DFT results

hafnium zirconium sulfide Hf2ZrS6 (P-31m, No. 162) | LDA (remark: doubtful: it includes the strain energy of another functional's geometry) | excess enthalpy over a mechanical mixture of P-3m1 HfS2 and P-3m1 ZrS2: 0.359 meV/atom